HSE06 predicts that interstitial O in HfO2 (space group Pca21) (charge +1, spin 1/2, about C1 symmetry, nucleus: Hf with 7 O at 2.03 to 2.25 Å, 4.56 Å from the atom with the most spin) (remark: this charge is never the stable one; the electron may be partly the host's own) has a N↑ − N↓ in the atom's Voronoi cell of 0.002 electrons and a d contribution to the site's PAW-sphere spin magnetisation of 0.001 electrons.
DD-PBE0 on HSE06 geometries predicts that a substitutional Rh atom in silicon (charge 0, spin 1/2, about C3v symmetry, nucleus: Si with 4 Si at 2.35 to 2.36 Å, 7.79 Å from the atom with the most spin, mean of 3 alike) (remark: sensitive to the k-mesh) has a N↑ − N↓ in the atom's Voronoi cell of 0.015 electrons.
PBEsol on HSE06 geometries predicts that a substitutional Mn impurity at the Si site in 4H-silicon carbide (4H polytype, charge -1, spin 2, on the quasi-cubic site of Si, about Cs symmetry, nucleus: Si with 4 C at 1.83 to 1.90 Å, 3.09 Å from the atom with the most spin, mean of 2 alike, the lower in isotropic coupling's size of 2 such) has a N↑ − N↓ in the atom's Voronoi cell of 0.025 electrons.
r²SCAN on HSE06 geometries gives a Fe interstitial defect in α-quartz silica (charge +2, spin 2, about C1 symmetry, nucleus: Si with 4 O at 1.58 to 1.67 Å, 2.85 Å from the atom with the most spin, mean of 2 alike) a N↑ − N↓ in the atom's Voronoi cell of 0.001 electrons.